{"formula": "AlNiMoTa", "sg": "F-43m", "xc": "DFT (PBEsol)", "remark": "without LO-TO splitting", "highest zone-center phonon frequency [cm⁻¹]": 300}
{"formula": "GdOCl", "sg": "P4/nmm", "case": "+3% uniaxial strain along [001], other dimensions held", "xc": "HSE06 hybrid DFT", "largest spin moment on one atom [μB]": 6.848}